{"formula": "hexagonal rhodium monoboride", "case": "(10-12) slab", "xc": "r2SCAN+rVV10", "work function Φ [eV]": 5.07}
{"formula": "MgInAlSnSb4", "sg": "P222, orthorhombic", "xc": "r2SCAN+rVV10", "theoretical density [g/cm^3]": 4.86, "energy above the convex hull of competing phases [meV/atom]": 26, "E_coh [eV atom⁻¹]": 3.03}
{"formula": "strontium nitrate (Sr(NO3)2)", "sg": "P21/c, monoclinic", "xc": "DFT-HSE06", "calculated energy band gap [eV]": 5.54}
{"formula": "CaPdTe", "sg": "F-43m", "xc": "r2SCAN+rVV10", "total magnetic moment per atom [μB/atom]": 0.00}